Computed values

WC predicts that CdAuP3 in C2/m (-3% biaxial strain in the (010) plane, other dimensions held) has a density of states at the Fermi level of 0.233 states/eV per atom, a strain energy Es of 18.80 meV per atom and a mean in-plane normal stress in the tension-positive convention of -5.471 GPa.
PBE predicts that Cs2NaYCl6 in Fm-3m has a one-third of the trace of the high-frequency dielectric tensor of 2.692, a directionally averaged long-wavelength refractive index of 1.641 and a birefringence (ne − no) of 0.000.
PBEsol predicts that GaAlO3 in Cm, monoclinic has a hole effective mass (harmonic mean over directions) of 3.464 m_0.
PBEsol gives Ru3Co6Cu5 in P3m1 (+0.5% uniaxial strain along [0001]) a magnetic moment of 0.55 μB/atom.